[HSE06 + one-dimensional multiphonon theory] monoclinic HfO2 in P2_1/c, No. 14, Pb_Hf defect, μ_tot(q = -1) = 1 μB, μ_tot(q = -2) = 0 μB (remark: one charge is never the lowest (negative U); such values missed their lab check badly, and real capture can be far faster): direct NMP electron capture cross section, 300 K, charge state -1 = 3.6e-22 cm², direct NMP electron capture cross section, 150 K, charge state -1 = 1.9e-23 cm², direct NMP electron capture cross section, 450 K, charge state -1 = 3.9e-21 cm², direct multiphonon rate coefficient for electron capture at room temperature into the defect with initial charge q = -1 = 3.3e-15 cm³/s, activation energy of the electron capture cross-section near 300 K, charge state -1 = 0.14 eV